Q: What does r2SCAN+rVV10 with HSE06 band edges give for the rhombohedral NiBr2(0001)/rhombohedral Al2O3(0001) interface?
A: The valence-band offset (NiBr2 minus Al2O3) is -0.0690 eV and the conduction-band offset (NiBr2 minus Al2O3) is -4.98 eV.

Task: estimate the r2SCAN+rVV10 with HSE06 band edges result for F-43m InAs(110) on I41/amd CaCrO4(101).
Answer: valence-band offset (InAs minus CaCrO4) 2.86 eV and conduction-band offset (InAs minus CaCrO4) -0.407 eV

Task: estimate the r2SCAN+rVV10 with HSE06 band edges result for P21 HfZrO4(001) [ferroelectric hafnia (100)] on I4/mmm OsAl2(001).
Answer: valence-band offset (HfZrO4 minus OsAl2) -3.29 eV and conduction-band offset (HfZrO4 minus OsAl2) 1.40 eV

Q: What does r2SCAN+rVV10 with HSE06 band edges give for the tetragonal ThOS(001)/defect chalcopyrite ZnIn2Se4(100) interface?
A: The valence-band offset (ThOS minus ZnIn2Se4) is -0.372 eV and the conduction-band offset (ThOS minus ZnIn2Se4) is -0.340 eV.

Task: estimate the r2SCAN+rVV10 with HSE06 band edges result for the tetragonal Bi2O2Se(112)/orthorhombic BaPdS2(010) interface.
Answer: valence-band offset (Bi2O2Se minus BaPdS2) -0.165 eV and conduction-band offset (Bi2O2Se minus BaPdS2) -0.419 eV

Q: What does r2SCAN+rVV10 with HSE06 band edges give for the hexagonal AlN(10-10)/cubic BP(100) interface?
A: The valence-band offset (AlN minus BP) is -2.18 eV and the conduction-band offset (AlN minus BP) is 1.51 eV.

Q: What does r2SCAN+rVV10 with HSE06 band edges give for the trigonal Li2ZrF6(10-10)/cubic RuSi(100) interface?
A: The valence-band offset (Li2ZrF6 minus RuSi) is -6.40 eV and the conduction-band offset (Li2ZrF6 minus RuSi) is 1.89 eV.

Task: estimate the r2SCAN+rVV10 with HSE06 band edges result for the normal spinel MgIn2S4(100)/cubic CsPbCl3(100) interface.
Answer: valence-band offset (MgIn2S4 minus CsPbCl3) -1.91 eV and conduction-band offset (MgIn2S4 minus CsPbCl3) -0.739 eV